First-principles data

compound	system	functional	remark	closest Cl-W approach [Å]	net Bader charge of the Cl solute atom [e]	change in grain boundary normal expansion with respect to the clean boundary [Å]
Cl at the symmetric Σ5 (310)[001] tilt GB in W (bcc)	substituting for W, 3.15 solute atoms per nm²	r2SCAN	the solute changed the boundary's structure	2.35	-0.80	0.06